Simulation summary

ordered Na0.5Li0.5H in P4/mmm by PET-OMat-S (machine-learned potential) -> mixing enthalpy with respect to Fm-3m LiH and Fm-3m NaH 67.09 meV/atom